{"formula": "non-crystalline Si2N2O", "case": "one Kr atom, min.-energy site, 1 cell, d(center–nearest atom) = 2.4 Å in pristine glass, min. contact d(Kr···O) = 2.65 Å", "xc": "rev-vdW-DF2 on r2SCAN+rVV10 geometries", "remark": "not checked against measurements; a learned potential made the glass", "solution energy E_sol (gas-phase reference, negative = bound) [eV]": 1.54}
{"formula": "pristine Ru(0001)", "case": "RuO4 adsorbed on a full inhibitor layer of benzenethiol (bound by PhSH → C6H5* + S* + ½ H2; 1.9 per nm²), less one molecule per cell,, 1.57 nm² slab cell, gas phase at 10 Pa", "xc": "transition-state theory on rev-vdW-DF2//r2SCAN+rVV10", "remark": "not checked against measurements; with estimated vibrations", "common logarithm of the fraction of sites occupied by the intact molecule at equilibrium at 250 °C, disregarding reactions": 0.0}